DFT results

Within HSE06 on r2SCAN geometries, germanium-doped diamond (Fd-3m, 3.12% of C sites substituted, 5.5×10²¹ cm⁻³) (non-SOC calculation, ordered array of neutral impurities, host at its undoped r2SCAN lattice constants) (remark: this method missed its lab check) is found to have a theoretical change in the band gap on doping (between the host-like band edges) of -0.363 eV.
Within HSE06 hybrid DFT, gallium-site tin neighboring a zinc antisite on the gallium site (SnGa–ZnGa) in ZnGaInO4 in P2/m, monoclinic (Ga and Zn ordered in rows, charge +1, spin 1/2, about C1 symmetry, nucleus: Sn with 5 O at 1.97 to 2.06 Å, part of the defect, 4.03 Å from the atom with the most spin) is found to have a net spin on the atom (in its Voronoi cell) of 0.000 electrons.
H2O adsorbed on Mo(110) precovered with 1.7 C6H6 per nm² (1.75 nm² cell) was studied in rev-vdW-DF2, where its shortest bond from adsorbate O to surface Mo equals 2.37 Å and its O-H bond length within the adsorbate equals 0.99 Å.
Zr(NEtMe)4 adsorbed on Ge(100)-(2×1), with one OH and one H on each dimer, and every OH on the same side of the row (molecular adsorption, coverage 0.39 nm⁻²) was studied in r2SCAN+rVV10 (remark: at best metastable, as a reacted form is lower in r2SCAN+rVV10), where its shortest bond from adsorbate Zr to surface O equals 2.39 Å, its shortest hydrogen bond (O-H···N, from the surface's H to the acceptor) equals 1.70 Å, its largest change in Zr-N bond length on adsorption equals 0.102 Å and its largest change in C-N bond length on adsorption equals 0.031 Å.